Calculated properties

C₂H₄ on the 0.5 ML threefold-O (2×1) precovered Mo(110) surface (coverage 0.89 per nm², intact) was studied in RPBE (remark: a bond of the surface opens), where its closest bonding distance of adsorbate C to surface Mo equals 2.23 Å.